Computed values

Within r2SCAN meta-GGA, Ca6GeO8 (Fm-3m, cubic) is found to have a D_calc of 3.497 g/cm3, an average nearest-neighbor distance ⟨dNN⟩ of 2.177 Å, an a-axis lattice constant of 9.427 Å and a mean Ca-site bond distance (CN = 6) of 2.378 Å.

Within HSE06+D3(BJ), As4S5 (P21/m) (at 2 GPa) is found to have a calculated energy gap of 2.1 eV.

Within HISS+SOC, ZnCdAt4 (P2/m) is found to have a calculated energy gap of 1.5 eV.

HfZrO4 (Cmmm, orthorhombic) was studied in SCAN+rVV10, where its cell volume per atom equals 13 A^3/atom.

Cu2HgPbS4 (I-42m) (at 1 GPa) was studied in DFT (PBEsol), where its electronic DOS in a window of about ±0.2 eV centered on the Fermi energy equals 0.279 states/eV per atom.

Within DFT (PBEsol), ZrAl2B6 (R-3m) is found to have a polycrystalline longitudinal elastic wave velocity vl of 9.353 km/s, a transverse wave speed cT in a polycrystalline solid of 5.444 km/s and a Debye temperature ΘD from the average sound velocity of 858.0 K.

GaAl2N2P (Cm, monoclinic) (biaxially strained by +2.4% in the (100) plane) was studied in r2SCAN meta-GGA, where its largest Ga–ligand distance in the first coordination shell equals 2.063 Å and its out-of-plane strain ε⊥ for the (100) orientation equals -1.149 %.

RhPtZnCd (Pmmm) was studied in PET-MAD-S 1.6 (machine-learned potential), where its compression modulus equals 161 GPa.

Within HSE06 hybrid DFT, InAl4P3As2 (Imm2, orthorhombic) (biaxially strained by -3.6% in the (001) plane) is found to have an a-axis lattice constant of 3.844 Å, a unit-cell edge length b of 19.21 Å, a c lattice constant of 5.837 Å, a D_calc of 3.588 g/cm3, an average nearest-neighbor distance ⟨dNN⟩ of 2.372 Å and a shortest Al nearest-neighbour distance of 2.334 Å.

LiInSi2O6 (C222, orthorhombic) was studied in HSE06 hybrid DFT, where its ΔHf equals -2.5 eV atom⁻¹.

HfTaN (Pmn21, orthorhombic) was studied in HSE06 hybrid DFT, where its electronic DOS in a window of about ±0.2 eV centered on the Fermi energy equals 0.155 states/eV per atom.

Hf6Mo3TlIn2 (Cmmm, orthorhombic) was studied in AM05, where its electronic DOS in a window of about ±0.4 eV centered on the Fermi energy equals 0.574 states/eV per atom.